DFT results

Be3ZnTe2S2 (space group Cmm2) | DFT-r2SCAN | cell volume per atom 19.6 Å^3/atom
HgSnS (space group P3m1) | HSE12 | computed energy gap 0.46 eV
La6RhCo2 (space group P-31m), (11-20) surface, film 7.0 angstroms in thickness | AM05 | near-Fermi-level density of states (DOS, window half-width ≈ 0.2 eV) 1.214 states/eV per atom
Bi4Sb2Se9 (space group C2/m) | r²SCAN+D3(BJ) | effective mass of electrons 0.16 m_e
Mn2CoAl2B2 (space group Cmmm), (100) surface, film 5.7 angstroms in thickness | DFT-r2SCAN | near-Fermi-level density of states (DOS, window half-width ≈ 0.2 eV) 0.388 states/eV per atom | spin polarization near E_F 6.93 % | largest single-site spin moment (m_max) 3.009 μ_B
MgCu3Zn2 (space group P63/mmc) | PET-OMat-S (machine-learned potential) | min. optical phonon freq. at Γ (imag. as negative) 45.29 1/cm
Ni9In2Sb (space group P4/mmm), neutral In(Ni) (site 4 of 4), 48-atom cell, μ_i = μ_i(pure element) | SevenNet-0 (machine-learned potential) | energy of formation 0.60 eV
tricalcium silicate (space group P6_3mc), neutral V(Ca), periodic cell with 36 atoms | DFT-HSE06 | largest single-site spin moment (m_max) 0.671 μ_B
1T-vanadium diselenide, Sn(Se), on 1 of 18 sublattice sites | BEEF-vdW | near-Fermi-level density of states (DOS, window half-width ≈ 0.4 eV) 0.678 states/eV per atom | spin polarization near E_F 8.74 % | net spin magnetic moment per cell 5.069 μ_B | largest single-site spin moment (m_max) 1.275 μ_B
Li3Hg2In3Se6S2 (space group P1) | DFT-HSE06 | average distance d_avg from S to the 4 nearest atoms 2.492 Å
Hf3ZrPt4Ga2Bi2 (space group C2) | DFT-PBEsol | ΔE_f -0.83 eV atom⁻¹
2H-ScCuO2 (space group P6_3/mmc), Pt(Sc), on 1 of 8 sublattice sites | DFT-r2SCAN | net spin magnetic moment per cell 1 μ_B | largest single-site spin moment (m_max) 0.516 μ_B
Na2ZrTeO6 (space group R-3) | DFT-HSE06 | lattice constant a 5.513 Å | cell length c 13.61 Å | mass density 5.016 g/cm³ | mean nearest-neighbor separation 2.018 Å | minimum interatomic distance 1.905 Å
Sc5Ag4Al (space group P4/mmm), (110) surface, film 4.8 angstroms in thickness | HSE12 | near-Fermi-level density of states (DOS, window half-width ≈ 0.2 eV) 0.650 states/eV per atom
IrCo2 (space group P-3m1) | DFT (LDA) (remark: not the ground state) | near-Fermi-level density of states (DOS, window half-width ≈ 0.4 eV) 1.284 states/eV per atom | spin polarization near E_F -14.80 % | largest single-site spin moment (m_max) 1.613 μ_B
Ce2O2S (space group P-3m1) | vdW-DF2 | computed energy gap 0.00 eV
Ga2Si2O7 (space group P2_1/c), Pb(Ga), on 1 of 8 sublattice sites | GW (G0W0@HSE06) | computed maximum gap around the Fermi energy 2.641 eV | computed energy gap between occupied and unoccupied states 2.558 eV
Sr4Ag (space group Fdd2), (010) surface, film 11.3 angstroms in thickness | MS-PBEl | computed energy gap 0.00 eV
Au3SnP7 (space group P2_1/m), Te(P) (site 3 of 4), on 1 of 28 sublattice sites | DFT-PBEsol | near-Fermi-level density of states (DOS, window half-width ≈ 0.4 eV) 0.189 states/eV per atom
Sc3CoCu2 (space group P4/mmm) | DFT-PBEsol | v_t (polycrystal) 2.900 km s⁻¹ | θ_D^el 384.1 K
SnSi4 (space group Imma), neutral Si vacancy (site 4 of 4), 50-atom cell, Si-rich | DFT (LDA) (remark: doubtful: it includes the strain energy of another functional's geometry) | energy of formation 2.11 eV
Mn2Co4Ga2C (space group I4/mmm), (101) surface, 4.2 Å film | DFT-r2SCAN (remark: doubtful) | E_surf 1.93 J/m^2
Ca2RhF8 (space group C2/m) | vdW-DF2 | near-Fermi-level density of states (DOS, window half-width ≈ 0.4 eV) 0.335 states/eV per atom | spin polarization near E_F -71.47 % | largest single-site spin moment (m_max) 0.619 μ_B
Ti2Cr (space group I4/mmm) | TM | computed energy gap 0.00 eV